ScPd₃B in Pm3̄m, cubic was studied in DFT-PBEsol, where its Poisson's ratio (Voigt–Reuss–Hill average) equals 0.439.